Computed values

| compound | case | method | remark | result |
|---|---|---|---|---|
| amorphous SiCN (atomic ratio Si:C:N = 45:16:39, 2.666 g/cm3) | - | r2SCAN+rVV10 | a learned potential made the glass | mean Born charge of C -2.16 e; mean Born charge of N -2.64 e; mean Born charge of Si 3.06 e |
| amorphous Si3N4 | H on N's site, mean over sites | r2SCAN | the same calculation in HSE06 failed its lab check in oxides; a learned potential made the glass | trap level E_t − E_v (+/2+) 1.24 eV; trap level E_t − E_v (0/+) 0.37 eV; trap level E_t − E_v (-/0) 2.54 eV; trap level E_t − E_v (0/2+) 0.81 eV |
| amorphous Si-Ba-O-N (cation ratio Si:Ba = 85:15, N/(N+O) = 0.52) | - | r2SCAN+rVV10 | a learned potential made the glass; this method failed its lab check; its conductivities tend to be low | thermal conductivity at 100 K from Allen-Feldman theory 0.344 W/(m·K); thermal conductivity at 150 K from Allen-Feldman theory 0.514 W/(m·K); thermal conductivity at 200 K from Allen-Feldman theory 0.642 W/(m·K); thermal conductivity at 250 K from Allen-Feldman theory 0.739 W/(m·K); thermal conductivity at 400 K from Allen-Feldman theory 0.913 W/(m·K); thermal conductivity at 500 K from Allen-Feldman theory 0.976 W/(m·K) |
| amorphous Si-Mg-Y-O-N (cation ratio Si:Mg:Y = 51:28:21, N/(N+O) = 0.28) | - | a learned potential | - | mass density ρ_m 3.395 g/cm3; atomic number density 80.117 atoms/nm³; mean cation coordination number 4.784 |
| amorphous TaAlZrOx (Ta:Al:Zr = 39:37:24) | - | r2SCAN+rVV10 | a learned potential made the glass | material density 5.94 g/cm3 |
| amorphous Ge–As–Te–Se (49 at.% Ge, 11 at.% As, 9 at.% Te and 31 at.% Se) | - | r2SCAN with HSE06's shift | a learned potential made the glass | refractive index (1550 nm) 4.058 |
| amorphous PbAlLaTeOx (Pb:Al:La:Te = 19:15:15:51) | - | r2SCAN+rVV10 | a learned potential made the glass | mean Born charge of Al 2.98 e; mean Born charge of La 4.31 e; mean Born charge of O -2.16 e; mean Born charge of Pb 3.09 e; mean Born charge of Te 3.73 e |
| amorphous Si-Ti-O-N (cation ratio Si:Ti = 93:7, N/(N+O) = 0.4) | - | HSE06 | a learned potential made the glass | calculated bandgap with tail states 2.839 eV |
| amorphous Al-Ba-Sr-O-N (cation ratio Al:Ba:Sr = 76:12:12, N/(N+O) = 0.31) | - | r2SCAN+rVV10 | a learned potential made the glass | material density 3.689 g/cm3; Young modulus 118.628 GPa; mean cation coordination number 4.736; average bond length 2.135 angstrom; E_form -2.595 eV atom⁻¹ |
| amorphous HfO (atomic ratio Hf:O = 33.3:66.7) | platinum in an interstitial position (Pt_i) | HSE06 | this method missed its lab check; a learned potential made the glass; often inside a band | standard deviation over sites of the vertical charge transition level above the VBM, charge +3 to +4 0.26 eV; standard deviation over sites of the vertical charge transition level above the VBM, charge +2 to +3 0.16 eV |
| amorphous Sb31Ge7S50Se12 | - | r2SCAN+rVV10 | a learned potential made the glass; its conductivities tend to be high | Cahill-Pohl lower limit to the thermal conductivity at 300 K 0.30 W/(m·K); κ_min (Cahill-Pohl, high-T limit) 0.30 W/(m·K); P-wave velocity V_P 2.45 km/s; transverse sound velocity 1.32 km/s |
| amorphous TaSiAlOx (Ta:Si:Al = 71:24:5) | - | r2SCAN+rVV10 | a learned potential made the glass | material density 5.95 g/cm3 |
| amorphous TaO (atomic ratio Ta:O = 28.6:71.4) | substitutional vanadium on the tantalum site, mean over sites, Fermi level at the valence band's top, against bcc V and bcc Ta | r2SCAN | the same calculation in HSE06 failed its lab check; a learned potential made the glass | defect formation enthalpy in charge state +1 2.21 eV; defect formation enthalpy in charge state 0 2.42 eV; defect formation enthalpy in charge state -1 4.62 eV; defect formation enthalpy in charge state -2 7.44 eV; defect formation enthalpy in charge state -3 11.06 eV |
| amorphous Hf54Sc46 oxynitride with 50% N | - | r2SCAN+rVV10 | a learned potential made the glass; this method failed its lab check; its conductivities tend to be low | harmonic Allen-Feldman heat conductivity at 300 K 0.832 W/(m·K); 300 K thermal diffusivity 0.342 mm²/s |
| amorphous Co–Zr–P (75 at.% Co, 20 at.% Zr and 5 at.% P) | - | r2SCAN | a learned potential made the glass; some cells are partly ordered | harmonic c_V at 500 K 0.380 kJ/(kg K); harmonic c_V at 600 K 0.383 kJ/(kg K) |
| amorphous Si0.544C0.114N0.342:H (21 at.% H, 2.401 g/cm3) | - | r2SCAN+rVV10 | a learned potential made the glass; this method failed its lab check; its conductivities tend to be low | thermal conductivity at 600 K from Allen-Feldman theory 1.02 W/(m·K) |